Q: What does HSE06 hybrid DFT give for ZrNb(PO4)3 [R3c]?
A: The calculated direct band gap is 4.65 eV and the calculated band-gap energy (incl. SOC) is 4.64 eV.

Q: What does HSE06 hybrid DFT give for ZnC8O4F4·4H2O [P-1]?
A: The calculated direct band gap is 4.45 eV and the calculated band-gap energy (incl. SOC) is 4.45 eV.

Q: What does HSE06 hybrid DFT give for the cesium manganese bromide Cs3MnBr7 [P4/mbm]?
A: The calculated direct band gap is 1.21 eV.

Q: What does HSE06 hybrid DFT give for the cesium thallium iodide Cs2TlI3 [Immm]?
A: The calculated direct band gap is 4.13 eV, the calculated band-gap energy (incl. SOC) is 3.61 eV and the calculated minimum direct band gap with spin-orbit coupling is 3.67 eV.

Q: What does HSE06 hybrid DFT give for the potassium chromium tin sulfide KCrSnS4 [Pm]?
A: The calculated direct band gap is 2.36 eV and the calculated band-gap energy (incl. SOC) is 2.03 eV.

Q: What does HSE06 hybrid DFT give for Ga2TeS2 [Cc]?
A: The calculated direct band gap is 2.53 eV, the calculated band-gap energy (incl. SOC) is 2.37 eV and the calculated minimum direct band gap with spin-orbit coupling is 2.37 eV.

Task: estimate the HSE06 hybrid DFT result for C12H11BrO2 [P2_1].
Answer: calculated direct band gap 4.37 eV and calculated band-gap energy (incl. SOC) 4.32 eV

Q: What does HSE06 hybrid DFT give for the potassium cadmium iron fluoride K2CdFeF6 [I4/mmm]?
A: The calculated direct band gap is 2.56 eV.

Task: estimate the r2SCAN meta-GGA result for the potassium magnesium hydride K6MgH8 [Fm-3m].
Answer: calculated direct band gap 3.00 eV

Task: estimate the r2SCAN meta-GGA result for the silver vanadium chloride AgVCl6 [R-3].
Answer: calculated direct band gap 0.61 eV

Task: estimate the HSE06 hybrid DFT result for Mo2(PO4)3 [P1].
Answer: calculated direct band gap 1.16 eV

Q: What does r²SCAN+rVV10 give for C15H18ClNO [P2_1]?
A: The calculated direct band gap is 4.33 eV.

Q: What does HSE06 hybrid DFT give for BaAl2GeS6 [P1]?
A: The calculated direct band gap is 4.00 eV and the calculated band-gap energy (incl. SOC) is 3.88 eV.

Q: What does HSE06 hybrid DFT give for MgV4Sb2(PO4)6 [C2]?
A: The calculated direct band gap is 1.34 eV and the calculated band-gap energy (incl. SOC) is 1.34 eV.

Q: What does r²SCAN+rVV10 give for C2S2Cl4 [P2_1/c]?
A: The calculated direct band gap is 3.13 eV.

Task: estimate the HSE06 hybrid DFT result for the actinium copper iridium oxide AcCuIrO5 [P-1].
Answer: calculated direct band gap 1.50 eV